[PBEsol] MgCu2 (R-3m), Au-on-Mg substitution, biaxial ε∥ = -1.5% on (111), doping level 1/8: energy of substitution = -0.17 eV
[PBE+D3] Al, (111)-oriented film, approximately 12 Å thick, with Cu on the outermost Al sites (remark: doubtful: the k-mesh, or the interpolation on it, may be too coarse): near-Fermi-level density of states (DOS, window half-width ≈ 0.2 eV) = 0.307 states/eV per atom
[PBE0@PBE] Zn6S2Se3Te (Pm): theoretical largest spacing between adjacent energy levels near the Fermi level = 2.454 eV, theoretical ε(lowest unoccupied) − ε(highest occupied) = 2.454 eV
[PBE] CuIn2 (010) (C2/m), 8.9 Å slab: ⟨dNN⟩ = 2.644 Å, slab thickness d between the centres of the outermost atoms = 7.211 Å, shortest interatomic distance = 2.572 Å
[PBE+D4] Ga2SeS, sheet (remark: doubtful: it includes the strain energy of another functional's geometry): mixing energy relative to isostructural GaSe and GaS sheets = 4.049 meV atom⁻¹
[PBE] CaCl2-type TiO2 (Pnnm), Bi substituting for Ti, under -1.2% of biaxial strain in the (100) plane, 1 in 8: theoretical ε(lowest unoccupied) − ε(highest occupied) = 0.000 eV
[RPBE] NbReSi (10-10) (P-62m), 11.9 Å slab (remark: doubtful: it includes the strain energy of another functional's geometry): surface energy per unit area = 2.50 J/m²
[PBEsol+SOC] HfTi3N2 (Amm2): near-Fermi-level density of states (DOS, window half-width ≈ 0.4 eV) = 0.516 states/eV per atom
[PET-MAD-S 1.6 (machine-learned potential)] tetra-auricupride (AuCu), (110) surface plane, 16.0 Å slab: surface energy per unit area = 1.31 J/m²
[optB86b-vdW] SnGeS4 (P3m1), neutral Ge self-interstitial, 24-atom host supercell, chemical potentials taken from the elemental phases (remark: doubtful: it includes the strain energy of another functional's geometry): formation energy = 0.12 eV
[PW91] ScTaC2 (R-3m): near-Fermi-level density of states (DOS, window half-width ≈ 0.4 eV) = 0.161 states/eV per atom
[PBEsol] wurtzite InN: highest phonon frequency at q = 0 for the cell used in the calculation = 561.3 cm^-1
[LDA] TiTe2, Sb-on-Ti substitution in a sheet, x_Sb = 25% (remark: doubtful): work function Φ = 5.11 eV
[SevenNet-0 (machine-learned potential)] GdGaO3 (C2/m): softest optical mode frequency at q = 0 (negative if unstable) = 86.49 cm^-1
[PBEsol] cubic SrTiO3, N-on-O substitution, x_N = 8.33%: unit-cell parameter a = 3.901 Å, average nearest-neighbor distance at the 2-coordinate dopant site = 1.952 Å, atomic volume change ΔΩ/Ω0 = 1.071 %
[HSEsol] Ta4Se5S3, two-dimensional (2D) nanosheet (remark: doubtful: this k-mesh is coarse for a metal): work function Φ = 5.76 eV